Relaxed structures from a DFT study of Zn on Ge's site at the Lomer edge dislocation in Ge (Fd-3m)

They can include metastable forms and reference structures, such as a clean host or a free molecule. Learned potentials proposed many of the starting structures, and made any amorphous part.

The defect in the dipole's cell (Ge559Zn, charge +2), relaxed in r2SCAN:
560
Lattice="19.962 -20.1924 -2.0262 19.9653 20.1924 1.9898 0 0 16.0607" pbc="T T T"
Ge 32.642 -6.303 -0.052
Ge 30.608 -4.733 -0.069
Ge 20.052 -18.04 -0.019
Ge 22.152 -16.595 -0.025
Ge 18.168 -16.55 -0.022
Ge 20.502 -12.271 -0.024
Ge 24.504 -12.276 -0.021
Ge 16.6 -12.212 -0.02
Ge 12.663 -12.087 -0.014
Ge 26.565 -10.851 -0.024
Ge 10.644 -10.765 -0.01
Ge 14.67 -10.766 -0.018
Ge 18.571 -10.793 -0.023
Ge 22.507 -10.818 -0.026
Ge 8.645 -6.775 -0.006
Ge 12.642 -6.774 -0.013
Ge 16.523 -6.606 -0.02
Ge 20.403 -6.484 -0.026
Ge 24.442 -6.444 -0.03
Ge 28.576 -6.303 -0.049
Ge 10.643 -5.477 -0.01
Ge 6.776 -5.265 -0.005
Ge 14.513 -5.265 -0.014
Ge 18.365 -5.051 -0.021
Ge 22.349 -5.027 -0.025
Ge 26.417 -4.95 -0.037
Ge 34.799 -4.951 -0.042
Ge 9.399 -1.311 -0.01
Ge 11.89 -1.312 -0.008
Ge 5.643 -0.819 -0.001
Ge 15.644 -0.819 -0.016
Ge 1.61 -0.744 0.001
Ge 19.68 -0.744 -0.02
Ge 23.728 -0.693 -0.027
Ge 37.49 -0.691 -0.036
Ge 27.815 -0.551 -0.034
Ge 33.403 -0.551 -0.037
Ge 19.673 -19.446 1.985
Ge 22.341 -15.163 1.986
Ge 18.37 -15.132 1.986
Ge 20.402 -13.698 1.983
Ge 24.426 -13.741 1.984
Ge 16.522 -13.584 1.986
Ge 10.644 -9.428 1.998
Ge 14.67 -9.424 1.99
Ge 18.573 -9.395 1.985
Ge 22.513 -9.364 1.982
Ge 26.581 -9.339 1.979
Ge 30.608 -9.328 1.975
Ge 8.625 -8.105 2.001
Ge 12.662 -8.104 1.995
Ge 16.601 -7.978 1.989
Ge 20.502 -7.913 1.984
Ge 24.512 -7.912 1.98
Ge 28.587 -7.812 1.969
Ge 10.644 -4.176 1.998
Ge 6.872 -3.904 2.004
Ge 14.417 -3.904 1.993
Ge 18.168 -3.634 1.985
Ge 22.161 -3.593 1.981
Ge 26.281 -3.494 1.975
Ge 34.937 -3.494 1.972
Ge 30.61 -3.256 1.971
Ge 8.872 -2.599 1.997
Ge 12.416 -2.601 2
Ge 5.191 -2.215 2.004
Ge 16.097 -2.215 1.993
Ge 20.057 -2.15 1.99
Ge 24.085 -2.107 1.984
Ge 37.131 -2.106 1.97
Ge 28.25 -1.963 1.975
Ge 32.967 -1.963 1.97
Ge 8.28 1.974 2.001
Ge 13.009 1.974 1.996
Ge 4.113 2.111 2.005
Ge 17.177 2.111 1.993
Ge 21.2 2.151 1.988
Ge 25.148 2.221 1.989
Ge 36.069 2.222 1.977
Ge 28.838 2.602 1.976
Ge 32.379 2.6 1.979
Ge 10.643 3.248 1.999
Ge 6.307 3.499 2
Ge 14.981 3.498 1.998
Ge 19.1 3.597 1.996
Ge 23.084 3.641 1.997
Ge 26.837 3.905 1.988
Ge 34.379 3.904 1.972
Ge 30.609 4.179 1.981
Ge 8.625 7.835 2
Ge 12.666 7.835 1.997
Ge 16.748 7.916 1.999
Ge 20.752 7.92 1.994
Ge 24.653 7.98 1.99
Ge 28.591 8.104 1.983
Ge 14.686 9.342 1.996
Ge 10.645 9.351 1.988
Ge 18.745 9.372 1.995
Ge 22.682 9.399 1.994
Ge 26.582 9.425 1.988
Ge 24.732 13.586 1.991
Ge 16.814 13.747 1.992
Ge 20.85 13.708 1.995
Ge 22.888 15.14 1.991
Ge 18.904 15.165 1.991
Ge 20.05 -18.043 3.997
Ge 18.167 -16.55 3.988
Ge 22.149 -16.599 3.99
Ge 20.503 -12.271 3.992
Ge 24.509 -12.27 3.991
Ge 16.6 -12.212 3.995
Ge 12.663 -12.086 4.002
Ge 10.644 -10.764 4.005
Ge 14.671 -10.765 3.997
Ge 18.572 -10.793 3.993
Ge 22.509 -10.817 3.991
Ge 26.574 -10.839 3.99
Ge 8.645 -6.775 4.009
Ge 12.643 -6.773 4.002
Ge 16.523 -6.606 3.995
Ge 20.404 -6.484 3.991
Ge 24.44 -6.447 3.989
Ge 28.566 -6.308 3.989
Ge 32.651 -6.308 3.986
Ge 10.643 -5.477 4.005
Ge 6.775 -5.265 4.01
Ge 14.513 -5.265 4.002
Ge 18.366 -5.051 3.995
Ge 22.349 -5.026 3.993
Ge 26.412 -4.949 3.99
Ge 34.804 -4.95 3.985
Ge 30.608 -4.766 3.987
Ge 9.398 -1.312 4.005
Ge 11.89 -1.312 4.007
Ge 5.642 -0.82 4.013
Ge 15.645 -0.82 3.999
Ge 1.608 -0.745 4.017
Ge 19.681 -0.745 3.995
Ge 23.729 -0.694 3.992
Ge 37.49 -0.693 3.983
Ge 27.833 -0.56 3.989
Ge 33.386 -0.559 3.985
Ge 7.867 0.558 4.008
Ge 13.421 0.558 4.004
Ge 3.759 0.694 4.01
Ge 17.528 0.694 4.002
Ge 21.578 0.746 3.999
Ge 25.611 0.825 3.995
Ge 35.608 0.826 3.979
Ge 29.362 1.314 3.986
Ge 31.855 1.313 3.988
Ge 10.645 4.782 4.007
Ge 6.441 4.961 4.009
Ge 14.849 4.96 4.005
Ge 18.911 5.029 4.003
Ge 22.883 5.059 4
Ge 26.74 5.266 3.993
Ge 34.478 5.266 3.982
Ge 30.61 5.479 3.988
Ge 8.595 6.316 4.006
Ge 12.693 6.315 4.004
Ge 16.825 6.451 4.006
Ge 20.851 6.493 4.003
Ge 24.73 6.608 4
Ge 28.609 6.775 3.992
Ge 32.609 6.776 3.983
Ge 18.741 10.827 4.003
Ge 22.681 10.797 4.001
Ge 26.583 10.766 3.996
Ge 14.674 10.853 4
Ge 24.653 12.214 3.997
Ge 16.741 12.28 4
Ge 20.75 12.278 4.001
Ge 12.666 12.38 3.992
Ge 19.094 16.6 4.002
Ge 23.086 16.558 4.002
Ge 21.197 18.042 3.995
Ge 19.673 -19.448 6.002
Ge 22.341 -15.164 5.997
Ge 18.366 -15.137 6.002
Ge 20.4 -13.702 5.998
Ge 24.425 -13.741 5.995
Ge 16.521 -13.585 6.001
Ge 10.644 -9.428 6.013
Ge 14.67 -9.424 6.005
Ge 18.573 -9.396 6
Ge 22.513 -9.363 5.999
Ge 26.58 -9.339 6.001
Ge 30.608 -9.327 6
Ge 8.625 -8.105 6.016
Ge 12.662 -8.104 6.01
Ge 16.601 -7.978 6.004
Ge 20.502 -7.913 6.001
Ge 24.512 -7.911 6.002
Ge 28.587 -7.812 6.01
Ge 10.644 -4.176 6.013
Ge 6.872 -3.904 6.019
Ge 14.417 -3.904 6.008
Ge 18.169 -3.634 6
Ge 22.161 -3.593 6
Ge 26.281 -3.494 6.002
Ge 34.938 -3.494 6
Ge 30.61 -3.255 6.003
Ge 8.872 -2.599 6.012
Ge 12.416 -2.601 6.015
Ge 5.191 -2.215 6.019
Ge 16.098 -2.215 6.009
Ge 20.057 -2.15 6.006
Ge 24.085 -2.106 6.004
Ge 37.131 -2.106 5.99
Ge 28.25 -1.963 6.004
Ge 32.967 -1.963 5.999
Ge 8.279 1.973 6.016
Ge 13.009 1.973 6.011
Ge 4.113 2.111 6.019
Ge 17.177 2.111 6.008
Ge 21.201 2.15 6.005
Ge 25.149 2.22 5.998
Ge 36.069 2.222 5.986
Ge 28.838 2.601 5.996
Ge 32.379 2.6 5.998
Ge 10.643 3.246 6.014
Ge 6.306 3.498 6.015
Ge 14.981 3.497 6.013
Ge 19.101 3.594 6.011
Ge 23.085 3.64 6.007
Ge 26.837 3.904 6.002
Ge 34.379 3.904 5.987
Ge 30.609 4.179 5.995
Ge 8.625 7.834 6.015
Ge 12.666 7.834 6.013
Ge 16.743 7.921 6.011
Ge 20.75 7.921 6.01
Ge 24.652 7.98 6.006
Ge 28.591 8.105 6
Ge 10.645 9.348 6.014
Ge 14.677 9.352 6.011
Ge 18.743 9.374 6.011
Ge 22.68 9.4 6.009
Ge 26.582 9.425 6.004
Ge 24.731 13.586 6.007
Ge 16.816 13.745 6.012
Ge 20.85 13.707 6.011
Ge 22.887 15.14 6.007
Ge 18.904 15.166 6.009
Ge 20.052 -18.042 8.012
Ge 18.164 -16.555 8.006
Ge 22.151 -16.596 8.004
Ge 20.501 -12.273 8.006
Ge 24.504 -12.276 8.002
Ge 16.599 -12.213 8.01
Ge 12.663 -12.088 8.017
Ge 26.566 -10.85 8.005
Ge 10.643 -10.765 8.02
Ge 14.67 -10.766 8.012
Ge 18.571 -10.794 8.008
Ge 22.507 -10.819 8.006
Ge 8.645 -6.775 8.025
Ge 12.642 -6.773 8.017
Ge 16.523 -6.606 8.01
Ge 20.403 -6.484 8.007
Ge 24.442 -6.444 8.009
Ge 28.576 -6.303 8.027
Ge 32.641 -6.303 8.024
Ge 10.643 -5.477 8.021
Ge 6.776 -5.265 8.026
Ge 14.512 -5.265 8.017
Ge 18.365 -5.051 8.011
Ge 22.349 -5.027 8.01
Ge 34.799 -4.95 8.012
Ge 26.417 -4.95 8.017
Ge 30.609 -4.733 8.043
Ge 9.398 -1.312 8.02
Ge 11.89 -1.312 8.022
Ge 5.643 -0.82 8.029
Ge 15.644 -0.819 8.014
Ge 1.61 -0.744 8.033
Ge 19.68 -0.744 8.011
Ge 23.729 -0.692 8.011
Ge 37.49 -0.692 8.003
Ge 27.816 -0.551 8.012
Ge 33.404 -0.55 8.008
Ge 7.867 0.558 8.023
Ge 13.42 0.559 8.019
Ge 3.76 0.694 8.025
Ge 17.527 0.694 8.017
Ge 21.577 0.745 8.015
Ge 25.607 0.83 8.004
Ge 35.612 0.831 7.987
Ge 29.362 1.309 8.002
Ge 31.856 1.309 8.004
Ge 10.645 4.782 8.021
Ge 6.441 4.96 8.023
Ge 14.849 4.96 8.019
Ge 18.911 5.029 8.015
Ge 22.887 5.053 8.015
Ge 26.739 5.264 8.009
Ge 34.478 5.264 7.998
Ge 30.61 5.477 8.004
Ge 8.595 6.316 8.023
Ge 12.693 6.315 8.021
Ge 16.825 6.45 8.017
Ge 20.853 6.49 8.018
Ge 24.73 6.607 8.014
Ge 28.609 6.773 8.007
Ge 32.608 6.774 7.998
Ge 18.741 10.827 8.02
Ge 22.681 10.797 8.017
Ge 26.583 10.767 8.012
Ge 14.673 10.853 8.022
Ge 24.653 12.214 8.013
Ge 16.741 12.28 8.022
Ge 20.75 12.278 8.018
Ge 12.666 12.38 8.032
Ge 19.094 16.599 8.021
Ge 23.086 16.558 8.018
Ge 21.196 18.042 8.011
Ge 19.672 -19.447 10.016
Ge 22.343 -15.162 10.014
Ge 18.367 -15.138 10.016
Ge 20.4 -13.701 10.013
Ge 24.427 -13.739 10.012
Ge 16.521 -13.586 10.016
Ge 10.644 -9.429 10.028
Ge 14.669 -9.425 10.02
Ge 18.571 -9.396 10.015
Ge 22.51 -9.363 10.012
Ge 26.577 -9.348 10.005
Ge 30.608 -9.311 10.015
Ge 8.625 -8.106 10.031
Ge 12.661 -8.105 10.025
Ge 16.599 -7.979 10.019
Ge 20.499 -7.914 10.016
Ge 24.51 -7.915 10.018
Ge 28.563 -7.817 10.049
Ge 10.644 -4.176 10.028
Ge 6.873 -3.904 10.034
Ge 14.416 -3.904 10.023
Ge 18.167 -3.632 10.016
Ge 22.16 -3.59 10.015
Ge 26.293 -3.49 10.028
Ge 34.926 -3.49 10.026
Ge 8.872 -2.599 10.027
Ge 12.416 -2.601 10.03
Ge 5.191 -2.215 10.034
Ge 16.097 -2.214 10.023
Ge 20.057 -2.15 10.021
Ge 24.092 -2.112 10.019
Ge 37.124 -2.112 10.006
Ge 28.279 -1.97 9.996
Ge 32.939 -1.969 9.99
Ge 8.28 1.974 10.031
Ge 13.009 1.974 10.026
Ge 4.113 2.111 10.035
Ge 17.177 2.111 10.023
Ge 21.2 2.15 10.02
Ge 25.154 2.212 10.018
Ge 36.065 2.214 10.005
Ge 28.839 2.598 10.011
Ge 32.378 2.597 10.014
Ge 10.643 3.248 10.03
Ge 6.306 3.498 10.03
Ge 14.982 3.498 10.028
Ge 19.1 3.596 10.026
Ge 23.088 3.636 10.025
Ge 26.838 3.901 10.017
Ge 34.378 3.901 10.003
Ge 30.609 4.177 10.011
Ge 8.625 7.835 10.03
Ge 12.666 7.834 10.028
Ge 16.748 7.915 10.022
Ge 20.752 7.919 10.024
Ge 24.653 7.979 10.021
Ge 28.591 8.103 10.014
Ge 14.686 9.341 10.025
Ge 10.645 9.351 10.04
Ge 18.745 9.372 10.026
Ge 22.682 9.399 10.024
Ge 26.582 9.424 10.018
Ge 24.732 13.586 10.022
Ge 16.813 13.747 10.032
Ge 20.85 13.708 10.027
Ge 22.888 15.141 10.022
Ge 18.904 15.166 10.027
Ge 30.612 -3.255 10.095
Ge 20.052 -18.041 12.026
Ge 18.164 -16.555 12.021
Ge 22.151 -16.596 12.02
Ge 20.502 -12.272 12.022
Ge 24.508 -12.272 12.021
Ge 16.6 -12.213 12.025
Ge 12.663 -12.088 12.032
Ge 10.643 -10.765 12.036
Ge 14.67 -10.766 12.027
Ge 18.571 -10.794 12.023
Ge 22.508 -10.818 12.021
Ge 26.569 -10.843 12.021
Ge 8.647 -6.775 12.04
Ge 12.641 -6.774 12.032
Ge 16.517 -6.607 12.025
Ge 20.391 -6.483 12.021
Ge 24.423 -6.437 12.019
Ge 28.605 -6.268 12.019
Ge 32.613 -6.268 12.016
Ge 10.643 -5.477 12.036
Ge 6.779 -5.265 12.041
Ge 14.509 -5.265 12.032
Ge 18.357 -5.051 12.026
Ge 22.334 -5.029 12.023
Ge 26.416 -4.987 12.02
Ge 34.8 -4.987 12.015
Zn 30.608 -4.804 12.017
Ge 9.398 -1.311 12.035
Ge 11.89 -1.312 12.037
Ge 5.643 -0.82 12.044
Ge 15.645 -0.819 12.029
Ge 1.609 -0.744 12.047
Ge 19.681 -0.744 12.025
Ge 23.731 -0.694 12.022
Ge 37.488 -0.692 12.014
Ge 27.834 -0.576 12.019
Ge 33.386 -0.575 12.016
Ge 7.867 0.559 12.038
Ge 13.42 0.559 12.035
Ge 3.76 0.694 12.04
Ge 17.529 0.695 12.032
Ge 21.58 0.745 12.03
Ge 25.621 0.817 12.026
Ge 35.599 0.818 12.009
Ge 29.361 1.302 12.017
Ge 31.856 1.302 12.018
Ge 10.645 4.783 12.037
Ge 6.442 4.961 12.039
Ge 14.849 4.96 12.034
Ge 18.91 5.03 12.032
Ge 22.886 5.053 12.029
Ge 26.739 5.262 12.023
Ge 34.478 5.263 12.012
Ge 30.61 5.477 12.018
Ge 8.595 6.317 12.039
Ge 12.694 6.316 12.036
Ge 16.824 6.453 12.034
Ge 20.853 6.49 12.033
Ge 24.73 6.606 12.029
Ge 28.609 6.773 12.022
Ge 32.609 6.774 12.014
Ge 14.678 10.844 12.026
Ge 18.743 10.827 12.034
Ge 22.683 10.797 12.031
Ge 26.584 10.766 12.026
Ge 24.655 12.214 12.028
Ge 16.743 12.277 12.038
Ge 20.753 12.278 12.033
Ge 19.095 16.602 12.037
Ge 23.087 16.559 12.033
Ge 21.197 18.042 12.026
Ge 12.69 12.375 12.072
Ge 30.61 -3.256 13.94
Ge 19.675 -19.447 14.031
Ge 22.343 -15.162 14.03
Ge 18.366 -15.137 14.031
Ge 20.4 -13.701 14.028
Ge 24.427 -13.739 14.028
Ge 16.522 -13.585 14.032
Ge 10.644 -9.429 14.043
Ge 14.669 -9.425 14.035
Ge 18.571 -9.396 14.03
Ge 22.511 -9.363 14.028
Ge 26.576 -9.348 14.036
Ge 30.608 -9.311 14.021
Ge 8.625 -8.106 14.047
Ge 12.662 -8.105 14.04
Ge 16.599 -7.978 14.034
Ge 20.499 -7.914 14.029
Ge 24.51 -7.914 14.024
Ge 28.562 -7.818 13.989
Ge 10.644 -4.176 14.043
Ge 6.873 -3.903 14.05
Ge 14.417 -3.904 14.038
Ge 18.167 -3.633 14.03
Ge 22.16 -3.59 14.026
Ge 26.292 -3.491 14.01
Ge 34.925 -3.49 14.007
Ge 8.873 -2.599 14.043
Ge 12.416 -2.601 14.046
Ge 5.192 -2.215 14.05
Ge 16.097 -2.214 14.039
Ge 20.057 -2.15 14.036
Ge 24.092 -2.112 14.03
Ge 37.125 -2.111 14.017
Ge 28.278 -1.97 14.045
Ge 32.938 -1.97 14.039
Ge 8.28 1.975 14.047
Ge 13.009 1.974 14.042
Ge 4.113 2.111 14.05
Ge 17.177 2.111 14.038
Ge 21.201 2.15 14.034
Ge 25.154 2.212 14.03
Ge 36.065 2.214 14.018
Ge 28.839 2.598 14.021
Ge 32.378 2.597 14.025
Ge 10.643 3.248 14.044
Ge 6.306 3.499 14.045
Ge 14.982 3.498 14.043
Ge 19.1 3.596 14.041
Ge 23.089 3.636 14.039
Ge 26.838 3.901 14.033
Ge 34.378 3.901 14.018
Ge 30.609 4.177 14.025
Ge 8.625 7.837 14.046
Ge 12.666 7.836 14.043
Ge 16.744 7.92 14.041
Ge 20.752 7.92 14.039
Ge 24.653 7.979 14.035
Ge 28.591 8.104 14.029
Ge 14.682 9.349 14.042
Ge 10.645 9.352 14.044
Ge 18.744 9.373 14.041
Ge 22.681 9.399 14.039
Ge 26.582 9.425 14.034
Ge 24.737 13.586 14.037
Ge 20.862 13.709 14.042
Ge 16.832 13.755 14.043
Ge 22.896 15.14 14.037
Ge 18.919 15.163 14.04
Ge 13.42 0.559 16.05
Ge 17.528 0.695 16.048
Ge 21.578 0.745 16.044
Ge 25.607 0.83 16.048
Ge 35.611 0.832 16.031
Ge 29.361 1.309 16.032
Ge 31.856 1.308 16.033
Ge 14.849 4.96 16.05
Ge 18.91 5.03 16.047
Ge 22.887 5.054 16.044
Ge 26.739 5.264 16.038
Ge 34.478 5.264 16.026
Ge 30.61 5.477 16.033
Ge 12.694 6.316 16.049
Ge 16.824 6.453 16.05
Ge 20.853 6.49 16.048
Ge 24.73 6.607 16.045
Ge 28.61 6.773 16.037
Ge 32.608 6.775 16.029
Ge 18.743 10.828 16.049
Ge 22.683 10.797 16.047
Ge 26.584 10.766 16.042
Ge 24.655 12.214 16.043
Ge 16.743 12.277 16.044
Ge 20.753 12.278 16.047
Ge 12.689 12.375 16.013
Ge 19.095 16.603 16.048
Ge 23.087 16.559 16.047
Ge 21.197 18.042 16.042
Ge 7.868 0.559 16.054
Ge 3.761 0.694 16.056
Ge 10.645 4.783 16.052
Ge 6.441 4.961 16.054
Ge 8.594 6.317 16.052
Ge 14.677 10.844 16.057
